formula, system, theory, remark, result
the aqueous reaction H2O2 + Ti(OH)3(OSi(OH)3) → Ti(OH)3(OOH) + Si(OH)4, "undissociated molecules at 1 mol/L in pure water, no explicit solvent", ωB97M-V/SMD//B3LYP-D4, checked against only a few measurements, ΔG at 25 °C 2.3 kJ mol⁻¹; electronic reaction energy 11.4 kJ mol⁻¹
reaction H2O + SiH4 → SiH3(OH) + H2 in aqueous solution, "undissociated molecules at 1 mol/L in pure water, no explicit solvent", LC-ωPBE-D3(BJ)/SMD//B3LYP-D4, checked against only a few measurements, ΔG at 25 °C -51.0 kJ mol⁻¹
HF + SiF3(OS(O)2(OH)) → SiF4 + H2SO4 (in water), "undissociated molecules at 1 mol/L in pure water, no explicit solvent", LC-ωPBE-D3(BJ)/SMD//B3LYP-D4, checked against only a few measurements; the continuum hydrates HF too weakly, ΔG at 25 °C -58.8 kJ mol⁻¹
reaction HF + Ge(OH)3(NHGeH3) → GeH3(NH2) + GeF(OH)3 in aqueous solution, "undissociated molecules at 1 mol/L in pure water, no explicit solvent", ωB97M-V/C-PCM//B3LYP-D4, checked against only a few measurements, ΔG at 25 °C -36.1 kJ mol⁻¹
reaction Si(CH3)3(OSiH3) + NH2OH → Si(CH3)3(ONH2) + SiH3(OH) in aqueous solution, "undissociated molecules at 1 mol/L in pure water, no explicit solvent", PBE0-D3(BJ)/SMD//B3LYP-D4, checked against only a few measurements, ΔG at 25 °C 20.3 kJ mol⁻¹
aqueous reaction H3PO4 + Zn(OH)(OGa(OH)2(H2O))(H2O)2 → Zn(OH)(OP(O)(OH)2)(H2O)2 + Ga(OH)3(H2O), "undissociated molecules at 1 mol/L in pure water, no explicit solvent", ωB97M-V/C-PCM//B3LYP-D4, checked against only a few measurements, ΔG at 25 °C 27.5 kJ mol⁻¹
reaction HCl + SiF2(OSiH3)2 → SiF2Cl(OSiH3) + SiH3(OH) in aqueous solution, "undissociated molecules at 1 mol/L in pure water, no explicit solvent", PBE0-D3(BJ)/SMD//B3LYP-D4, checked against only a few measurements, ΔG at 25 °C 26.6 kJ mol⁻¹
H2O2 + Mo(O)2(OH)(OMo(O)2(OH)) → Mo(O)2(OH)2 + Mo(O)2(OH)(OOH) (in water), "undissociated molecules at 1 mol/L in pure water, no explicit solvent", PBE0-D3(BJ)/SMD//B3LYP-D4, checked against only a few measurements, ΔG at 25 °C 19.3 kJ mol⁻¹
formation of Si(NH2)3(OP(O)(OH)2) and NH3 from Si(NH2)4 and H3PO4 in water, "undissociated molecules at 1 mol/L in pure water, no explicit solvent", DLPNO-CCSD(T)/CBS//B3LYP-D4 plus ωB97M-V/SMD solvation, checked against only a few measurements, ΔG at 25 °C -85.3 kJ mol⁻¹
reaction H2O + Si(GeH3)3(SiH2OH) → SiH2(OH)2 + SiH(GeH3)3 in aqueous solution, "undissociated molecules at 1 mol/L in pure water, no explicit solvent", ωB97M-V/SMD//B3LYP-D4, checked against only a few measurements, ΔG at 25 °C -103.3 kJ mol⁻¹; electronic reaction energy -84.7 kJ mol⁻¹
reaction Si(NH2)(SiH3)2(NHSiH3) + H2O → SiH3(NH2) + Si(OH)(NH2)(SiH3)2 in aqueous solution, "undissociated molecules at 1 mol/L in pure water, no explicit solvent", PBE0-D3(BJ)/SMD//B3LYP-D4, checked against only a few measurements, ΔG at 25 °C -31.1 kJ mol⁻¹
aqueous reaction H3PO4 + [SiF3(OB(OH)3)]⁻ → SiF3(OP(O)(OH)2) + [B(OH)4]⁻, "undissociated molecules at 1 mol/L in pure water, no explicit solvent", DLPNO-CCSD(T)/CBS//B3LYP-D4 plus ωB97M-V/SMD solvation, checked against only a few measurements, ΔG at 25 °C 49.9 kJ mol⁻¹
the aqueous reaction Si(OH)3(OCH3) + HF → CH3OH + SiF(OH)3, "undissociated molecules at 1 mol/L in pure water, no explicit solvent", ωB97M-V/C-PCM//B3LYP-D4, checked against only a few measurements, ΔG at 25 °C -41.1 kJ mol⁻¹
aqueous reaction CH3C(O)OOH + H15FSi10 (SMILES F[Si]12[SiH2][SiH]3[SiH2][SiH]([SiH2][SiH]([SiH2]3)[SiH2]1)[SiH2]2) → CH3COOH + H15FOSi10 (SMILES F[Si]12O[SiH2][SiH]3[SiH2][SiH]([SiH2][SiH]([SiH2]3)[SiH2]1)[SiH2]2), "undissociated molecules at 1 mol/L in pure water, no explicit solvent", r2SCAN-D4/SMD//B3LYP-D4, checked against only a few measurements, ΔG at 25 °C -482.7 kJ mol⁻¹
reaction CH3C(O)OOH + Si(GeH3)(SiH3)2(SiH2OH) → CH3COOH + Si(GeH3)(SiH3)2(OSiH2OH) in aqueous solution, "undissociated molecules at 1 mol/L in pure water, no explicit solvent", ωB97M-V/SMD//B3LYP-D4, checked against only a few measurements, ΔG at 25 °C -502.3 kJ mol⁻¹; electronic reaction energy -509.8 kJ mol⁻¹
reaction H2O + Si(OH)3(SnH3) → Si(OH)4 + SnH4 in aqueous solution, "undissociated molecules at 1 mol/L in pure water, no explicit solvent", r2SCAN-D4/SMD//B3LYP-D4, checked against only a few measurements, ΔG at 25 °C -105.2 kJ mol⁻¹
HCl + Hf(NH2)3(NHHf(NH2)3) → HfCl(NH2)3 + Hf(NH2)4 (in water), "undissociated molecules at 1 mol/L in pure water, no explicit solvent", PBE0-D3(BJ)/SMD//B3LYP-D4, checked against only a few measurements, ΔG at 25 °C -112.4 kJ mol⁻¹
the aqueous reaction H3PO4 + Si(OH)(OSiH3)3 → H2O + Si(OSiH3)3(OP(O)(OH)2), "undissociated molecules at 1 mol/L in pure water, no explicit solvent", DLPNO-CCSD(T)/CBS//B3LYP-D4 plus ωB97M-V/SMD solvation, checked against only a few measurements, ΔG at 25 °C 6.4 kJ mol⁻¹
the aqueous reaction NH2OH + Si(OH)3(OAl(OH)2(H2O)) → Al(OH)2(ONH2)(H2O) + Si(OH)4, "undissociated molecules at 1 mol/L in pure water, no explicit solvent", r2SCAN-D4/SMD//B3LYP-D4, checked against only a few measurements, ΔG at 25 °C -9.6 kJ mol⁻¹
reaction Si(OH)3(CH2NH2) + H2O → CH3(NH2) + Si(OH)4 in aqueous solution, "undissociated molecules at 1 mol/L in pure water, no explicit solvent", ωB97M-V/SMD//B3LYP-D4, checked against only a few measurements, ΔG at 25 °C -118.0 kJ mol⁻¹; electronic reaction energy -107.4 kJ mol⁻¹
reaction H2O + Si(OH)(OSiH3)2(NHSiH3) → SiH3(OH) + Si(OH)2(OSiH3)(NHSiH3) in aqueous solution, "undissociated molecules at 1 mol/L in pure water, no explicit solvent", DLPNO-CCSD(T)/CBS//B3LYP-D4 plus ωB97M-V/SMD solvation, checked against only a few measurements, ΔG at 25 °C 6.0 kJ mol⁻¹
reaction HF + Ga(OH)2(AsH2)(H2O) → AsH3 + GaF(OH)2(H2O) in aqueous solution, "undissociated molecules at 1 mol/L in pure water, no explicit solvent", r2SCAN-D4/SMD//B3LYP-D4, checked against only a few measurements; the continuum hydrates HF too weakly, ΔG at 25 °C -46.0 kJ mol⁻¹
reaction CH3C(O)OOH + GeH(OH)(SiH3)2 → CH3COOH + Ge(OH)2(SiH3)2 in aqueous solution, "undissociated molecules at 1 mol/L in pure water, no explicit solvent", ωB97M-V/C-PCM//B3LYP-D4, checked against only a few measurements, ΔG at 25 °C -369.6 kJ mol⁻¹
the aqueous reaction H2O2 + In(OH)2(OGa(OH)2(H2O))(H2O) → Ga(OH)2(OOH)(H2O) + In(OH)3(H2O), "undissociated molecules at 1 mol/L in pure water, no explicit solvent", LC-ωPBE-D3(BJ)/SMD//B3LYP-D4, checked against only a few measurements, ΔG at 25 °C 46.6 kJ mol⁻¹